First-principles data

At the PBE0-D3(BJ)//ωB97X-D3(BJ) (ωB97X-V for some structures) level, the silyl-transfer reaction MoOF4 + SiH2Cl2 → MoO(SiHCl2)F3 + HF in the gas phase (remark: not checked against measurements) shows an activation enthalpy ΔH‡ at 298 K for the singlet pathway from isolated reactants of 179.8 kJ mol⁻¹. At the HSE06 on r2SCAN geometries level, an O atom (bonded to 2 Ga and 1 Zn; 2.86 Å from the defect) at an O vacancy (charge +2; the missing O was bonded to 2 In and 1 Ga; nearest metals Ga at 2.1 Å, In at 2.3 Å, In at 3.2 Å, In at 3.2 Å and Zn at 4.0 Å) in a-InGaZnO4 at a low density of 4.75 g/cm³ (remark: such values missed their lab check; a learned potential made the glass; includes a lasting rearrangement of the glass) shows a C_Q (e²qQ/h) of ¹⁷O of 5.25 MHz. According to PBEsol at r2SCAN's lattice, a vacancy–hydrogen defect pair (V_N–H_i) in w-AlN (charge -1, C1 but nearly Cs symmetry, local vibrational mode: the highest of 3) has a vibrational frequency in the harmonic approximation of 2055 cm^-1. According to r2SCAN ΔSCF on r2SCAN+rVV10 geometries, a surface Ge atom (bonded to 3 Ge, and to O of the adsorbate; 0.6 Å below the adsorbate-free surface's top heavy atom) beside intact adsorbed SiMe3(OMe) on bare Ge(100), with buckled dimers (p(2×2)) (coverage 0.78 per nm²) (remark: its lab check passed, but had no case like this; a 3p hole stands in for the 3d one) has a Ge 3d5/2 binding energy (referenced to the vacuum level of the adsorbate-free surface, calibrated to one measured line) of 34.33 eV, a Ge 3d5/2 binding energy shift relative to the substrate peak of 0.53 eV, an initial-state part of BE(Ge 3d5/2) − BE(substrate Ge 3d5/2) of 0.41 eV and a Ge 3d5/2 final-state shift vs. the substrate line of 0.12 eV. According to HSE06 on r2SCAN geometries, an In atom (neighbours O at 2.05, 2.05, 2.05 and 2.07 Å; nearest metal Ga at 3.16 Å; 4.93 Å from the defect) at an O vacancy with one H 3.1 Å away (charge 0; as H on metal; the missing O was bonded to 1 In and 2 Ga; the metals nearest to the vacant site are Ga at 1.9 Å, Ga at 2.2 Å, In at 2.2 Å, Ga at 2.6 Å and Ga at 3.5 Å) in amorphous In-Ga oxide (In:Ga = 1:1) (remark: not checked against measurements; a learned potential made the glass; it may ionize in a larger cell; this method's Ga and In couplings were 30 to 70% too small in two measured radicals; the isotropic part lacks core polarization; this form is never the stable one in HSE06) has an isotropic hyperfine interaction with the indium-115 nucleus of 68.7 MHz, a principal ¹¹⁵In hyperfine coupling constant of least magnitude of 68.1 MHz, an A_mid(¹¹⁵In) (hyperfine principal value of intermediate magnitude) of 68.2 MHz and a strongest principal hyperfine coupling to the indium-115 nucleus of 69.7 MHz. According to HSE06, a ruthenium dopant on a tin site (Ru_Sn) in rutile SnO2 (charge +1, spin 3/2, about D2h symmetry, nucleus: O with 1 Ru at 1.95 Å and 2 Sn at 2.11 to 2.13 Å, 1.95 Å from the atom with the most spin, mean of 4 alike) has a PAW-sphere p spin population of the atom of 0.090 electrons. At the r2SCAN+rVV10//rev-vdW-DF2 level, bond cleavage in adsorbed SiF2I2 yielding SiFI2* + F* on the Mo/Si termination of tetragonal MoSi2(110) (remark: not checked against measurements) shows a ΔrE for separately adsorbed species of -0.25 eV. At the optB88-vdW on rev-vdW-DF2 geometries level, an ordered monolayer of the amine C8H19N (R-NH2 → RNH2*, R = octyl) on bare CoSi2(111), ending in a Si-Co-Si trilayer (5.47 molecules/nm², 2 per cell) (remark: not checked against measurements; noisy by about 0.05 eV) shows a surface work function prior to functionalisation of 5.31 eV. At the PBEsol level, Zn/Zr co-substituted AlN in the layered hexagonal phase, kept flat, with cation-site fractions of 8.33% and 8.33%, respectively (epitaxially strained to the (0001) plane of the wurtzite phase at +3% biaxial strain, single Al40Zn4Zr4N48 SQS) (remark: not checked against measurements) shows a relative energy (wurtzite film = 0) of 142.0 meV per formula unit. At the r²SCAN level, interstitial H near the interface of SiO2 on relaxed Si0.25Ge0.75(001) (0.6 Å into the Si0.25Ge0.75 from interface 2, bonded to 2 Si at charge +1, bonded to 1 Si at charge -1) (remark: one site in one model; its rebonding leaves an atom further out short of a bond; the same calculation in HSE06 missed its lab check) shows a U_eff = E(q+1) + E(q−1) − 2E(q) at q = 0 of -0.56 eV. At the optB88-vdW//rev-vdW-DF2 level, the reaction MoO2(acac)2* → MoO2(acac)* + acac* on Mo(110) precovered with 9.1 NH per nm² (1.75 nm² cell, acac: acetylacetonate) (remark: the same calculation in rev-vdW-DF2 missed its lab check on clean surfaces' barriers; the layer has a lower arrangement that the search missed; the barrier may be too high, as the path starts above the reactants' lowest state; the layer rearranges into a higher form than its reference, and a lower one may exist; only an estimate, as no saddle converged) shows an ETS(covered) − ETS(clean), both relative to the gas phase of 3.49 eV. According to r2SCAN+rVV10 on rev-vdW-DF2 geometries, an ordered monolayer of the alcohol C8H18O (R-OH → RO* + H*, R = octyl, H* on a surface anion) on uncoated rutile-phase TiO2(110) (remark: this kind of calculation missed its lab check; sensitive to the slab's thickness; at one density or more, protons moved, so the layer isn't quite the equation's product) has a grafting density σ with minimum energy per molecule (σ = 2.61, 3.49 or 5.23) of 3.49 molecules/nm². According to r2SCAN+rVV10, a neutral As atom on C's site in clean diamond(001)-2×1 (1.01 nm² slab cell) (remark: this method missed its lab check; a carrier lies partly on the slab's underside; includes a rearrangement of the surface; its electronic state is in doubt; the reference's carrier lies at the surface, so it depends on that one's depth) has an E_seg, 9th → 1st (outermost) layer (negative if favorable) of -9.03 eV and an E_seg(9→3), site below a dimer row, negative = favourable of -1.46 eV. According to r2SCAN with semicore states, an O atom (bonded to 4 In at 2.13 to 2.28 Å) (the lower in coupling of 2 such) in amorphous In2O3 (defect-free, quenched sample 7) (remark: such values missed their lab check; a learned potential made the glass) has a C_Q (e²qQ/h) of ¹⁷O of -2.27 MHz. At the PBE0-D3(BJ)//ωB97X-D3(BJ) level, the gas-phase dissociative ionization e⁻ + YH(tBu)2 → Y(tBu)2 + H⁺ + 2 e⁻ (remark: not checked against measurements) shows a thermochemical threshold at 0 K of 16.56 eV. According to r²SCAN, an In atom (bonded to 6 O; 2.09 Å from the defect) at an O vacancy (charge +2; the missing O was bonded to 3 In; nearest metals In at 1.9 Å, In at 2.1 Å, In at 3.0 Å, In at 3.6 Å and In at 3.7 Å) in amorphous In-Zn mixed oxide with a molar In-to-Zn ratio of 5:1 (remark: such values missed their lab check, which had only other elements; a learned potential made the glass; includes a lasting rearrangement of the glass) has a ¹¹⁵In quadrupole coupling C_Q (eQV_zz/h) of 177 MHz and an EFG asymmetry parameter η of 0.48. At the B3LYP-D4/C-PCM with 12 explicit outer waters level, [Rh(NH3)5(H2O)]3+ in water (octahedral, S = 0) shows a dav(Rh–N_ammine) of 2.078 Å, a mean Rh–O(water) bond distance of 2.097 Å, a number of hydrogen bonds accepted from the solute by outer-shell water molecules of 12 and a number of HOH···solute hydrogen bonds from the outer waters of 0.00. According to RPBE ΔSCF on r2SCAN+rVV10 geometries, a Cl atom (bonded to W) of intact adsorbed WCl5 on bare TiN(100) (coverage 0.86 per nm²) (remark: its lab check passed, but had no case like this; a charge-transfer final state, so the main line may lie higher) has a Cl 2p3/2 core-level binding energy relative to EF (calibrated against one experimental peak) of 197.79 eV. According to ωB97M-V//r2SCAN+rVV10, the etch step *HfF + HF(g) → *HfF-F + H (on 1 O), where F is shared with Hf (HF splitting its H-F bond; once the site has reacted with 1 HF) on bare monoclinic HfO2(-111) (1.31 nm² cell) (remark: not checked against measurements; a higher saddle may lie on the way; the saddle covers only a later part of the step; the saddle covers only part of the step) has a reverse activation barrier, Ea,rev of 0.07 eV. At the LAK on r2SCAN geometries level, an In atom (bonded to 5 O at 2.06 to 2.16 Å) (the higher in coupling of 2 such) in amorphous In-Ga mixed oxide with a molar In-to-Ga ratio of 3:1 (undefected host, quenched structure no. 7) (remark: such values missed their lab check, which had only other elements; a learned potential made the glass) shows a ¹¹⁵In quadrupole coupling C_Q (eQV_zz/h) of 286 MHz. At the r2SCAN-D4/SMD//B3LYP-D4 level, the aqueous cleavage of the Si-N bond of Si(OH)3-NHSi(NH2)3 (a cluster model of silicon nitride) by H3PO4 (3 further explicit waters, etchant at 1 mol/L, associative path) (remark: this method missed its lab check) shows a G(reactant complex) − G(separated reactants) at 25 °C of -30.3 kJ mol⁻¹, a relative Gibbs energy of TS1 (Si-O formation, 25 °C, separated reactants taken as zero) of 28.7 kJ mol⁻¹, a Gibbs free energy change for forming the intermediate adduct from the separated reactants at 25 °C of -13.8 kJ mol⁻¹ and a relative Gibbs energy of the post-reaction complex (25 °C, separated reactants as zero) of -64.9 kJ mol⁻¹. At the r2SCAN+rVV10 level, an isolated manganese adatom on the (100) surface of copper subjected to 1.5% tensile biaxial strain (remark: not checked against measurements) shows a lowest hopping diffusion barrier of 0.436 eV and a surface exchange barrier of 0.825 eV. At the r²SCAN level, one Ag interstitial in carbon-doped oxide (SiCOH) with a methyl-to-Si ratio of 1/3 (charge state q = 0, lowest-energy site per supercell, averaged over supercells) (remark: the glass is a bond-switching model) shows an Ag Bader charge of 0.08 e and a N↑ − N↓ of 1 μB. At the harmonic transition-state theory on r2SCAN+rVV10//rev-vdW-DF2 level, the reaction Ni(EtCp)2* → Ni(cyclo[C(CHCH3)CHCHCHCH])(EtCp)* + H* on Ni/Si-terminated NiSi(111) precovered with 1.3 (EtCp) per nm² (simulation cell of 1.54 nm² in the surface plane) (remark: the same calculation in rev-vdW-DF2 missed its lab check on clean surfaces' barriers; any barrier to entering the layer is left out) shows a log10 of the reactive sticking coefficient at 300 °C, neglecting site blocking by the layer of 0.0. According to DD-PBE0 on HSE06 geometries, iridium at an interstitial site (Ir_i) in β-Si3N4 (P63/m, No. 176) (charge -2, spin 1/2, about C3h symmetry, nucleus: N with 3 Si at 1.71 to 1.78 Å, 2.98 Å from the atom with the most spin, mean of 6 alike) (remark: this charge is never the stable one) has an isotropic hyperfine parameter A_iso of ¹⁴N of 6.51 MHz, a nitrogen-14 anisotropic hyperfine parameter (A∥ − a)/2 of 1.75 MHz, a quadrupolar coupling constant CQ for nitrogen-14 of -2.18 MHz and an atomic spin population (Voronoi partitioning) of 0.037 electrons. According to r²SCAN, an O atom (bonded to 4 In; 3.99 Å from the defect) at an O vacancy (charge +2; the missing O was bonded to 3 In and 1 Zn; nearest metals In at 2.3 Å, In at 2.5 Å, In at 2.6 Å, In at 2.8 Å and Zn at 2.9 Å) in amorphous In-Zn oxide (In:Zn = 2:1) (remark: such values missed their lab check; a learned potential made the glass; includes a lasting rearrangement of the glass) has a C_Q (e²qQ/h) of ¹⁷O of -3.15 MHz and an EFG asymmetry parameter η of 0.69. According to DD-r2SCAN, Sb on Si's site in Si2N2O (Cmc21) (net spin 1 μB at charge -2 and 0 μB at charge -3, in a metastable form at charge -3) (remark: one charge is never the lowest (negative U); the same atoms are lower as another defect; such values missed their lab check) has an emission FWHM at 0 K for hole capture in charge state -3 of 0.58 eV. According to transition-state theory with Eckart tunneling on ωB97M-V//ωB97X-D3(BJ), the reaction of WO(CH3O)2F2 with CH3OH to form WO(CH3O)3F and HF in the gas phase (remark: this method missed its lab check on rates; overstated, as the saddle lies below the reactants) has a decadic logarithm of the reaction rate constant in cm³ per molecule per second at 100 °C in the high-pressure limit of -14.3, a decadic logarithm of the reaction rate constant in cm³ per molecule per second at 200 °C in the high-pressure limit of -14.4, a decadic logarithm of the reaction rate constant in cm³ per molecule per second at 300 °C in the high-pressure limit of -14.5 and a decadic logarithm of the reaction rate constant in cm³ per molecule per second at 400 °C in the high-pressure limit of -14.5. At the r2SCAN+rVV10 level, the reaction NMe2* → NMe* + CH3* (ligand's decomposition on a metal; following HNMe2 → NMe2* + H) on bare Pt(111) surface (1.07 nm² slab cell) (remark: not checked against measurements; its electronic state is in doubt) shows an Ea from the start of the path of 1.79 eV and a barrier for the reverse reaction of 1.94 eV. According to RPBE//rev-vdW-DF2, the reaction RuCp2* + O* → Ru(cyclo[CCHCHCHCH])(Cp)* + OH* on Ru(10-15) precovered with 8.9 O per nm² (simulation cell of 1.69 nm² in the surface plane) (remark: the layer has a lower arrangement that the search missed; the barrier may be far too high, as the path may not begin at the reactant's lowest pose; the layer rearranges into a higher form than its reference, and a lower one may exist; the search may have missed a lower arrangement of the layer; the clean surface's cell may differ in width) has an ETS(covered) − ETS(clean), both relative to the gas phase of 2.83 eV. At the optB88-vdW//rev-vdW-DF2 level, Rh(C2H4)(ads) → Rh(ads) + C2H4(ads) on Rh(100) (remark: the same calculation in rev-vdW-DF2 missed its lab check; an earlier saddle may be higher) shows an activation barrier relative to the adsorbed reactant of 0.38 eV. At the r2SCAN ΔSCF level, a Zn atom (neighbours O at 2.00, 2.08 and 2.19 Å; H at 1.69 Å; nearest metal Zn at 2.71 Å; 1.69 Å from the defect) at an O vacancy with one H 2.8 Å away (charge -1; as H on metal; the missing O was bonded to 1 Ga and 2 Zn; the metals nearest to the vacant site are Zn at 1.5 Å, Ga at 1.6 Å, Zn at 1.9 Å, Zn at 3.2 Å and Zn at 3.5 Å) in amorphous Ga-Zn mixed oxide with a molar Ga-to-Zn ratio of 1:5 (remark: not checked against measurements; a learned potential made the glass; metals trap two of the electrons, and in HSE06 such forms are almost never as stable as charge +1; without the cell's charged background, about 0.2 eV higher per unit of positive charge) shows a core-electron binding energy shift ΔCEBE of Zn 2p from the Zn mean in the defect-free film of 0.15 eV.